When the reaction Ir(C2H4)2(acac)* → Ir(CH3C(O)CC(CH3)O)(C2H4)2* + H* on Ir(111) precovered with 5.0 C2H5 per nm² (1.61 nm² cell, acac: acetylacetonate) is calculated with harmonic transition-state theory on RPBE//rev-vdW-DF2 (remark: the barrier may be far too high, as the top wasn't joined to the reactant; no saddle, as the path falls straight to the products; may be too fast, as any rise to the separated fragments isn't counted; the reactant is unbound in this method, so this means little), the log10 k_fwd (s⁻¹) at 200 °C is -48.4, the log10 k_fwd (s⁻¹) at 300 °C is -38.3 and the log10 k_fwd (s⁻¹) at 400 °C is -31.2.
We ran harmonic transition-state theory on optB88-vdW//rev-vdW-DF2 on the reaction SiHCl3* → SiCl3* + H* on Ru/Si-terminated CsCl-type RuSi(110) precovered with 14.4 Si per nm² (supercell area of 0.97 nm²) (remark: the same calculation in rev-vdW-DF2 missed its lab check on clean surfaces' barriers) and found that its log10 k_fwd (s⁻¹) at 200 °C is 4.2, its log10 k_fwd (s⁻¹) at 300 °C is 5.5, its log10 k_fwd (s⁻¹) at 400 °C is 6.5 and its log10 of the reactive sticking probability at 300 °C is -6.2.
When the elementary step Al(C2H5)I2* → Al(C2H5)I* + I* on the Al/Cu-terminated η2-CuAl(001) surface, with cell axes ordered b < c < a is calculated with harmonic transition-state theory on optB88-vdW//rev-vdW-DF2 (remark: the same calculation in rev-vdW-DF2 missed its lab check on barriers), the log10 k_fwd (s⁻¹) at 200 °C is 9.9, the log10 k_fwd (s⁻¹) at 300 °C is 10.4, the log10 k_fwd (s⁻¹) at 400 °C is 10.7, the log₁₀(k_−1/s⁻¹), reverse step, per site with θ = 1 for each reacting adsorbate, T = 300 °C is 10.4 and the log10 of the reactive sticking probability at 300 °C is 0.0.
When the reaction cyclo[C(CH2CH3)(SiCl2)CHCHCHCH]* → cyclo[C(CH2CH3)(SiCl)CHCHCHCH]* + Cl* on Ni/Si-terminated NiSi(010) (axes b < a < c) is calculated with harmonic transition-state theory on rev-vdW-DF2 (remark: this method missed its lab check on barriers; the saddle has no imaginary mode on a rigid slab), the log10 k_fwd (s⁻¹) at 200 °C is 9.3, the log10 k_fwd (s⁻¹) at 300 °C is 9.9, the log10 k_fwd (s⁻¹) at 400 °C is 10.3 and the log₁₀(k_−1/s⁻¹), reverse step, per site with θ = 1 for each reacting adsorbate, T = 300 °C is 8.5.